Calculated properties

At the r²SCAN level, cleavage along a (10-10) plane decorated with O interstitials in TaN (No. 187) (WC structure type, O coverage 2.95 nm⁻² (1 per 4 primitive surface cells), neutral supercell, cut at a 1.70 Å interplanar gap, N termination on one side and Ta on the other, O remaining on the relaxed Ta-terminated surface) (remark: r2SCAN probably overstates the clean faces' magnetism) shows a net Bader charge of oxygen of -0.93 e, a nearest O–Ta separation of 1.724 Å and an O height above the topmost host atom of 1.72 Å.